Calculated properties

Q: What does r2SCAN+rVV10 give for ordered Mg0.25Cd0.75S (P-43m)?
A: The incompressibility is 62 GPa.

Q: What does r2SCAN+rVV10 give for Cu3SiSe4 (I-42m)?
A: The formation energy from the elements is -0.3 eV atom⁻¹.

Task: estimate the r2SCAN result for smirnite (Bi2O2(TeO3)).
Answer: incompressibility 46 GPa

Task: estimate the r2SCAN result for the Vac_{O}^{0} defect in ZnGa2O4 (R-3).
Answer: net magnetic moment of the vacancy supercell relative to the pristine supercell 0.00 Bohr magnetons

Q: What does r2SCAN+rVV10 give for RbTlSe3 (Cmc21) (remark: with spin-orbit coupling)?
A: The decomposition energy (negative if stable) is 61 meV atom⁻¹.

Task: estimate the r2SCAN result for the (201) surface of LaCu3Si2 (C2/m).
Answer: specific surface energy 1.2 J/m2

Q: What does r2SCAN give for PdAu2Zn (I4/mmm)?
A: The density is 14.71 g/cm³, the decomposition energy (negative if stable) is 51 meV atom⁻¹, the energy of cohesion is 3.34 eV atom⁻¹ and the DOS at E_F is 0.26 per eV per atom.

Q: What does r2SCAN+U, with faces that a learned potential relaxed and DFT didn't give for CaMn(CO3)2 (R-3) (face: (1 0 0))?
A: The formation energy of a 5 nm nanoparticle from MLIP-relaxed slabs (no DFT relaxation) is -2.127 eV atom⁻¹.

Q: What does r2SCAN give for YBi2O4Cl (P4/mmm)?
A: The net magnetic moment μ is 0.0 μ_B/atom.

Task: estimate the r2SCAN result for the (10-10) surface of Ba5Cr5O14 (P-3m1).
Answer: WF 3.3 eV

Task: estimate the r2SCAN result for Rb2PdSe2 (Immm).
Answer: volume 30 Å3/atom

Q: What does r2SCAN+rVV10 give for the (110) facet of Ag2ZnSiS4 (I-4)?
A: The specific surface energy is 0.7 J/m2.

Q: What does r2SCAN give for Zr2As3Se (P4/nmm)?
A: The formation energy from the elements is -1.1 eV atom⁻¹.

Q: What does the study of doping limits (r2SCAN+rVV10, against HSE06's band edges) give for ordered CdTe0.5Se0.5 (P-4m2)?
A: The n-type Fermi-level limit below E_C is -0.66 eV, the p-type doping limit relative to the valence band maximum is -0.18 eV and the doping limit (lesser of n-type and p-type) is -0.66 eV.

Q: What does the study of adsorption in HSE06 (starting from r2SCAN's structures) give for the (0001) facet of GaZr4N3 (P63/mmc)?
A: The HSE06 adsorption energy of N is -2.62 eV.

Q: What does r2SCAN give for the (110) facet of Sc4Mg3Cu (P4/mmm)?
A: The WF is 3.5 eV.

Q: What does r2SCAN give for ScTi3N (Pmn21)?
A: The volume is 16 Å3/atom.

Task: estimate the HSE06 result for Zn2SnO4 (Pnma).
Answer: calculated direct gap E_g^dir 2.83 eV and calculated band gap in the presence of spin-orbit coupling 2.83 eV

Q: What does an optimally tuned hybrid (PBE-based, with a spin-orbit correction) give for Cu2ZnSiSe2S2 (C2)?
A: The calculated direct–fundamental bandgap difference (optimally tuned hybrid functional) is 0.00 eV.

Q: What does r2SCAN give for Mn3Pt12In (P4/mmm)?
A: The degree of elongation of the equilibrium particle shape is 1, the degree of flatness of the equilibrium particle shape is 1.16, the mean surface energy of the equilibrium morphology is 1.72 J/m2, the formation energy ΔE_f for a 5 nm crystallite is -0.277 eV atom⁻¹ and the sphericity (Wulff construction) is 0.92.

Task: estimate the r2SCAN+rVV10 result for the (110) facet of Bi12GaO20 (I23).
Answer: specific surface energy 0.7 J/m2

Q: What does r2SCAN give for the (0001) facet of TlNdSe2 (R-3m) (remark: 4f levels left out)?
A: The valence band maximum below the vacuum level is 4.3 eV.

Task: estimate the r2SCAN result for Ba2Cu2CoO2S2 (I4/mmm).
Answer: volume 17 Å3/atom

Task: estimate the HSE06 result for Li3BiBr6 (C2).
Answer: calculated direct gap E_g^dir 4.18 eV